Calculated properties

* hydroxylated monoclinic HfO2(-111), with 2.3 terminal OH and 2.3 bridging OH per nm², surface Hf atom (bonded to 6 O, and to O of the adsorbate; 1.8 Å below the adsorbate-free surface's top heavy atom) beside intact adsorbed HCOOH, coverage 0.76 per nm²: HSE06 ΔSCF on r2SCAN+rVV10 geometries (remark: its lab check passed, but had no case like this; at best metastable, as a reacted form is lower; less sure for a transition metal in a compound) XPS chemical shift of Hf 4f7/2 from the substrate component 0.25 eV